* monoclinic GaAl3O6 (Cm), point defect Cl(i): r2SCAN, against HSE06's band edges donor ionization energy 2.80 eV, defect acceptor level above the valence band edge 2.90 eV, energy separation between the deepest defect level and the nearest band edge 2.80 eV